Simulation summary

* MoO2Cl2 adsorbed on the clean TiN(100) surface, coverage 0.86 × 10¹⁴ cm⁻², molecular state: rev-vdW-DF2 min. d(O–Ti), adsorbate O to surface Ti 1.95 Å